r²SCAN predicts that the H(F) defect in a sheet of uranium difluoride dioxide (1 out of 14) has an electron affinity of 6.44 eV.

rev-vdW-DF2 predicts that Ag₂ZnSiTe₄ in I4̄2m has a computed E_LUMO − E_HOMO of 0.000 eV.

HSEsol predicts that ZrTiTe₆ in P1̄ (remark: doubtful: it includes the strain energy of another functional's geometry) has a mixing enthalpy with respect to P21/m ZrTe₃ and P21/m TiTe₃ of 10.10 meV per atom.

r²SCAN predicts that YLuCl₅F in I4mm (remark: doubtful) has a mh* (harmonic average over directions) of 1.442 mₑ.

LDA gives the neutral V(Ga) defect (next to 4 N) in GaAl₃N₃P in Cm (32-atom simulation cell, with respect to the elemental phases) (remark: doubtful: it includes the strain energy of another functional's geometry) an energy of formation of 5.84 eV.

LDA predicts that the Hf₄C₃(112̄0) surface in R3̄m (slab thickness = 6.5 Å) (remark: doubtful: it includes the strain energy of another functional's geometry) has a surface formation energy of 3.42 J m-2.

HSEsol gives the Cr(Sn) defect in a sheet of WSnS₄ (1 out of 6) a work function Φ of 6.06 eV.

r²SCAN gives the neutral V(As) defect in Y₄GaAsS₂ in P2/m (periodic cell with 32 atoms) an average outward displacement of the defect's nearest neighbors of 0.024 Å and a maximum host-atom displacement of 0.050 Å.